We ran r2SCAN on HSE06 geometries on Au_Hf in monoclinic HfO2 (charge 0, spin 1/2, about C1 symmetry, nucleus: Hf with 7 O at 2.04 to 2.26 Å, 2.1 Å from the atom with the most spin) (remark: this charge is never the stable one; the isotropic part lacks core polarization) and found that its ¹⁷⁷Hf isotropic hyperfine parameter a_iso is -20.0 MHz and its dipolar ¹⁷⁷Hf hyperfine coupling constant T (A∥ = a_iso + 2T) is -0.81 MHz.